unsupported (001) nanosheet comprising 6 cationic layers of t-HfO₂ (P42/nmc), indexed on a 3.6 × 3.6 × 5.2 Å cell, bare | r2SCAN+rVV10 (remark: this method missed its lab check) | change from the bulk in the spacing between cation layers 1 and 2 (counted from the surface, mean of both faces) 2.2 % | change from the bulk in the spacing between cation layers 2 and 3 (counted from the surface, mean of both faces) 0.8 % | change from the bulk in the spacing between cation layers 3 and 4 (counted from the surface, mean of both faces) 0.6 %
free-standing Hf₀.₅Zr₀.₅O₂ slab (parent phase: polar orthorhombic Pca21, orientation: (001), cation layers: 4), polar axis c, Hf and Zr in alternate planes, 1×2 cell, with 1 × (O²⁻ added on the positive face and O²⁻ taken off on the negative face) per 53 Å² cell | r2SCAN+rVV10 (remark: not checked against measurements; it may have no barrier to the lower form; only metastable) | change from the bulk in the spacing between cation layers 1 and 2 (counted from the polarization's positive face) -1.7 % | change from the bulk in the spacing between cation layers 2 and 3 (counted from the polarization's positive face) 1.7 % | change from the bulk in the spacing between cation layers 3 and 4 (counted from the polarization's positive face) -2.7 %
isolated slab with 2 metal-atom layers built from bulk P21/c ZrO₂ in the (111) orientation, in-plane lattice relaxed, with areas as cut, bare | r2SCAN+rVV10 (remark: this method missed its lab check; the film left that phase as it relaxed, and what it became depends on the search) | change from the bulk in the spacing between cation layers 1 and 2 (counted from the surface, mean of both faces) 7.9 %